ωB97M-V/SMD//B3LYP-D4 predicts that TS2 of Zn–Se bond oxidation by H2O2(aq), Zn(OH)(H2O)2–SeH model cluster of ZnSe (3 further explicit waters, etchant at 1 mol/L, multistep oxidation; at this point: Se-O forms, Zn-Se breaks, O-O breaks and H transfer) (remark: probably too high, as this functional overestimates saddles with a long O-O bond) has a Zn-Se Wiberg bond order (bond to the leaving group) of 0.20, an intrinsic atomic orbital charge on the central Zn of 1.52 e and an intrinsic atomic orbital charge on the leaving Se of -0.58 e.